DFT results

Task: estimate the r2SCAN+rVV10 result for orthorhombic RbAsO2 [Pbcm].
Answer: net spin moment 0.00 μ_B/atom

Q: What does r2SCAN+rVV10 give for trigonal C17F4 [P3m1]?
A: The net spin moment is 0.00 μ_B/atom.

Task: estimate the r2SCAN+rVV10 result for Mg5Se4I2 [P-3m1].
Answer: net spin moment 0.00 μ_B/atom

Q: What does r²SCAN give for monoclinic Ga2Cs2GeAs4 [C2/c]?
A: The net spin moment is 0.00 μ_B/atom.

Task: estimate the r2SCANh result for tetragonal TaAuSr2O6 [I4/m].
Answer: net spin moment 0.00 μ_B/atom

Task: estimate the r²SCAN result for K2Ge4Se4S5 [P1].
Answer: net spin moment 0.00 μ_B/atom

Task: estimate the r²SCAN result for orthorhombic RhMn3 [Cmcm].
Answer: net spin moment 1.06 μ_B/atom

Task: estimate the r2SCAN+U+rVV10 result for MnTcBr6 [R-3].
Answer: net spin moment 0.25 μ_B/atom